DFT results

At the vdW-DF-C09 level, a (001)-oriented surface of rutile RuO₂ (6.2 Å thin film) shows an average DOS within approximately ±0.2 eV of the Fermi level of 0.574 states/eV per atom.
According to DFT (PBEsol), a (101̄1)-oriented surface of epsilon-TiO (7.1 Å thin film) has an average DOS within approximately ±0.2 eV of the Fermi level of 0.545 states/eV per atom.